{"formula": "MgS", "sg": "No. 216", "xc": "HSE03", "computed band gap [eV]": 4.30}